DFT results

rev-vdW-DF2 gives an ordered monolayer of the carboxylic acid C11H5F17O2 (R-COOH → RCOO* + H*, R = 1H,1H,2H,2H-perfluorodecyl, H* on a surface anion) on unpassivated (110) face of rutile-structured GeO₂ (2.8 molecules per nm², 1 per cell) (remark: sensitive to the slab's thickness) a number of gauche bonds in the tails of 0 per cell, a mean number of bonds to the surface of 2 per molecule and a mean bond length from the molecule's O to the surface's Ge of 2.01 Å.
rev-vdW-DF2 gives an ordered monolayer of the phosphonic acid C12H24F3O3P (R-PO(OH)2 → RPO3H* + H*, R = 12,12,12-trifluorododecyl, H* on a surface anion) on unpassivated (110) face of rutile-structured TiO₂ (3.49 molecules per nm², 2 per cell) (remark: sensitive to the slab's thickness; protons moved, so the layer isn't quite the equation's product) a number of gauche bonds in the tails of 0 per cell, a mean number of bonds to the surface of 1.5 per molecule and a mean bond length from the molecule's O to the surface's Ti of 2.09 Å.
rev-vdW-DF2 predicts that an ordered monolayer of the carboxylic acid C12H24O2 (R-COOH → RCOO* + ½ H2, R = undecyl) on clean gold (111) surface (4.58 molecules per nm², 1 per cell) (remark: without the herringbone reconstruction) has a number of gauche bonds in the tails of 0 per cell, a mean number of bonds to the surface of 2 per molecule and a mean bond length from the molecule's O to the surface's Au of 2.24 Å.